First-principles data

intermetallic RuAl [Pm-3m], under uniaxial tension along [210], all other stress components relaxed by r²SCAN → initial modulus of elasticity 279 GPa
gaseous Ti(CH2Ph)Cl3, name: (benzyl)trichlorotitanium by G0W0@ωB97X-D3(BJ)//ωB97X-D3(BJ) (remark: not checked against measurements) → IE of occupied level 7, numbered from the top with degenerate levels merged 12.5 eV, IE of occupied level 8, numbered from the top with degenerate levels merged 12.6 eV, IE of occupied level 9, numbered from the top with degenerate levels merged 12.9 eV, IE of occupied level 10, numbered from the top with degenerate levels merged 13.3 eV, IE of occupied level 11, numbered from the top with degenerate levels merged 13.4 eV, IE of occupied level 12, numbered from the top with degenerate levels merged 14.1 eV
reaction Ir(MeCp)* + O* → Ir(cyclo[C(CH2)CHCHCHCH])* + OH* on Ir(100) by RPBE//rev-vdW-DF2 → transition-state energy relative to the separately adsorbed reactants 1.14 eV
interstitial F at the Σ9 (221)[1-10] symmetric tilt grain boundary in fluorite CoSi2, boundary loaded with 0.79 solute atoms per nm² by LAK + Landauer transport (remark: the same calculation in r2SCAN missed its lab check on pure metals' clean boundaries; the solute changed the boundary's structure; may not be converged) → segregation-induced change in GB specific resistance 0.67 fΩ m²
amorphous In-Ga oxide (In:Ga = 1:2), In atom (bonded to 6 O; 3.39 Å from the defect) at an O vacancy holding one H (charge +1; as H on metal; the missing O was bonded to 1 In and 2 Ga; nearest metals Ga at 1.7 Å, In at 2.0 Å, Ga at 2.6 Å, Ga at 3.3 Å and In at 3.4 Å) by LAK on r2SCAN geometries (remark: such values missed their lab check, which had only other elements; a learned potential made the glass) → ¹¹⁵In NMR quadrupolar coupling parameter C_Q 229 MHz
amorphous InGaZnO4 with 6.9 OH per nm², band of the Si-N stretch of N bonded to two C and Si (mixed with the symmetric N-C stretch of CH3 bonded to N; one mode per cell) at the reacting site before the step O-H* + O-SiMe2(NMe2)* → (O)2SiMe2* + HNMe2 (earlier: SiMe2(NMe2)2 binds at O-H and loses NMe2 as HNMe2), 1.2 nm² cell by r2SCAN+rVV10 (remark: such values missed their lab check in r2SCAN+rVV10; one small patch, and a learned potential made the glass) → harmonic wavenumber 608 cm-1, vibrational wavenumber in the harmonic approximation with hydrogen exchanged for deuterium 553 cm-1
monoclinic ZrO2 [P2_1/c], Zr-site Ca complexed with O-site Cl (CaZr–ClO), charge -2, spin 1/2, on the O site with 3 Zr at a mean 2.09 Å, about C1 symmetry, nucleus: Zr with 7 O at 2.06 to 2.29 Å, 5.56 Å from the atom with the most spin by HSE (remark: hardly checked against measurements for such a metal; much of the isotropic part may be the PAW potential's error; the isotropic part is numerically unsure by about 3 MHz; the orbital term is left out, and may be large; the isotropic part lacks core polarization) → isotropic hyperfine parameter a for zirconium-91 -5.35 MHz
α-cristobalite SiO2(101) with 4.9 single silanols per nm², band of the symmetric B-O stretch of OH bonded to B (mixed with the Si-O stretch of O bonded to B and Si; motion of the slab's own bonds; one mode per cell) at the reacting site before the step B-O-H* + Hf(NMe2)4 → B-O-Hf(NMe2)3* + HNMe2 (earlier: BCl3 binds at O-H and loses Cl as HCl, then H2O replaces the grafted group's Cl with OH, releasing HCl (twice)), 1.6 nm² cell by GGA-PBEsol (remark: such values missed their lab check in r2SCAN+rVV10; less sure, as it couples to atoms that were held) → harmonic wavenumber 733 cm-1
barium titanium oxide BaTiO3 [P4mm], tetragonal perovskite, [101] uniaxial tensile stress, remaining stresses relaxed to zero by r²SCAN (remark: in r2SCAN the structure is unstable, or nearly so, even before it's strained) → lateral strain normal to both the tensile axis and [010] at 10% elongation 2.6 %, lateral strain normal to both the tensile axis and [010] at 12.5% elongation 3.4 %
reaction SiH3CH3* → CH3* + SiH3* on Ni-terminated δ-Ni2Si(100) (axes b < a < c) precovered with 5.7 Cl per nm², supercell area of 1.05 nm² by RPBE//rev-vdW-DF2 (remark: not checked against measurements) → reaction energy for separately adsorbed reactants and products 0.47 eV
the reaction Ru(cymene)(tmm)* → Ru(cymene)* + tmm* on Ru(0001) precovered with 3.8 NH per nm², 1.59 nm² cell, cymene: p-cymene, tmm: trimethylenemethane by harmonic transition-state theory on RPBE//rev-vdW-DF2 (remark: the path may rise further; only an estimate, as no saddle converged; may be too fast, as any rise to the separated fragments isn't counted; the reactant is unbound in this method, so this means little) → log10 kf(200 °C) in s⁻¹ 4.1, log10 kf(300 °C) in s⁻¹ 5.7, log10 kf(400 °C) in s⁻¹ 6.8
protonolysis reaction RhCl3F3(g) + HCl(g) → RhCl4F2(g) + HF(g) by ωB97X-D3(BJ) (remark: a ground state's spin is unsure; a species has a lower, rearranged form) → ΔS‡ at 298 K and 1 bar, quartet path, relative to separated reactants -128.4 J/(mol K), ΔZPE‡ (quartet path, from separated reactants) 7.1 kJ/mol